Simulation summary

At the PBEsol+D3(BJ) level, Ca2BiSb2 [#71] (-2.4% biaxial strain in the (100) plane) shows a calculated band-gap energy of 0.00 eV.
According to HSE06, Ba4Zn2Bi3P [#8] has a calculated band-gap energy of 0.78 eV.
At the GLLB-SC level, CsC [Immm] shows a calculated band-gap energy of 6.20 eV.
At the MN15-L level, Cs2NaRhF6 [Fm-3m] (+4.5% biaxial strain in the (001) plane, other dimensions held) shows a calculated band-gap energy of 2.65 eV.
According to HISS, Sc4HfCu [#123] (on the lattice of Sc4HfAg) has a calculated band-gap energy of 0.00 eV.
At the r2SCANh level, In2Al3As3P2 [#44] (at 8 GPa) shows a calculated band-gap energy of 1.94 eV.
According to HSE06, VBiO5 [#15] (+1.5% biaxial strain in the (001) plane) has a calculated band-gap energy of 2.15 eV.
According to r2SCAN-L, Mg2BeS3 [#9] has a calculated band-gap energy of 3.71 eV.
At the B3LYP level, CuCd2GaTe4 [I-42m] shows a calculated band-gap energy of 1.33 eV.
According to HSE06, Li5Ga4 [#164] has a calculated band-gap energy of 0.00 eV.
According to HSE06, Ti4Ta3VMn2 [Amm2] (remark: doubtful: it relaxed to a cell whose proportions differ from the given one's by over 8%) has a calculated band-gap energy of 0.00 eV.
According to HSE06, Al3InS6 [Cm] (+2% biaxial strain in the (001) plane) has a calculated band-gap energy of 3.59 eV.
According to HSE06+D3, TiZr3SSe7 [#156] (-0.5% biaxial strain in the (0001) plane) has a calculated band-gap energy of 0.64 eV.
At the r2SCANh level, zinc blende ZnS (-3% uniaxial strain along [001], other dimensions held) shows a calculated band-gap energy of 3.46 eV. When unstrained ZnS (zincblende, F-43m) is measured, the band gap is 3.66 eV (300 K, direct).
At the CAM-B3LYP level, CsRb3AuICl2 [#6] shows a calculated band-gap energy of 6.23 eV.
According to r2SCAN+D4, ordered Mg0.2Cd0.8S [#119] has a calculated band-gap energy of 1.88 eV.